First-principles data

r2SCAN+rVV10 gives the band of the symmetric Si-Cl stretch of Cl bonded to Si (one mode per cell) at the reacting site after the step O-H* + SiHCl3 → O-SiHCl2* + HCl on a-SiO₂ (4.1 OH/nm²) (1.5 nm² cell) (remark: such values missed their lab check in r2SCAN+rVV10; one small patch, and a learned potential made the glass; the product may have lower forms; less sure, as it couples to atoms that were held) a harmonic normal-mode frequency of 504 cm⁻¹ and a harmonic wavenumber after deuteration (H → D) of 496 cm⁻¹.